Simulation summary

Hf<sub>5</sub>Sn<sub>2</sub> intermetallic [No. 12], (112) slab
functional: r2SCAN
work function φ: 4.13 eV

Ca3CuZr4(AsO4)8 [Fmm2]
functional: B3LYP
remark: the magnetic order is undecided
largest atomic magnetic moment: 0.79 μB
saturation magnetisation μ_0M_s: 0.02 T

PrZnSbO [P4/nmm]
functional: r2SCAN
remark: 4f moments left out
magnetization M: 0.00 μB per atom

ordered CdSe<sub>0.5</sub>S<sub>0.5</sub> [No. 156]
functional: r2SCAN+rVV10
E<sub>b</sub> (hydrogenic donor): 21.7 meV
effective Bohr radius of a hydrogenic donor: 35.9 angstrom
effective static dielectric constant seen by a point charge: 9.2

MoN<sub>2</sub> (molybdenum dinitride) [No. 187], oxygen substitutional on nitrogen
functional: the study of a defect (r2SCAN, against HSE06's band edges)
mid-gap defect formation energy in the most favourable chemical-potential limit: 2.28 eV

gallium titanium oxide (Ga<sub>4</sub>TiO<sub>8</sub>) [No. 12], nitrogen in an interstitial position
functional: r2SCAN, against HSE06's band edges
E<sub>C</sub> − E<sub>D</sub>: 1.66 eV
acceptor level position above E<sub>v</sub>: 2.72 eV
deepest defect level measured from the nearest band edge: 1.85 eV

BaZnO<sub>2</sub> (barium zincate) [No. 152]
functional: r2SCAN
calculated E<sub>gap</sub>: 2.86 eV

lithium tantalum niobium oxide (Li<sub>8</sub>TaNb<sub>7</sub>O<sub>24</sub>) [No. 146], nitrogen substitutional on oxygen
functional: r2SCAN, against HSE06's band edges
classical capture barrier: 0.94 eV
acceptor PL peak energy: 1.99 eV

rubidium lead selenide (Rb<sub>2</sub>Pb<sub>2</sub>Se<sub>3</sub>) [No. 15]
functional: r2SCAN
crystallographic density D<sub>x</sub>: 5.53 g/cm³
formation energy ΔE<sub>cp</sub> relative to the most competing phases: -13 meV atom⁻¹
cohesive energy of the solid: 3.06 eV atom⁻¹

La2MoO5 [P4/m], neutral La vacancy
functional: r2SCAN
ΔM<sub>tot</sub> per vacancy: 1 μB

Zn3Ga2Se6 [C2]
functional: r2SCAN+rVV10
crystallographic density D<sub>x</sub>: 5.26 g/cm³
cohesive energy of the solid: 3.26 eV atom⁻¹

As<sub>16</sub>S<sub>17</sub> [No. 3]
functional: r2SCAN+rVV10
V/N: 26.1 Å³ per atom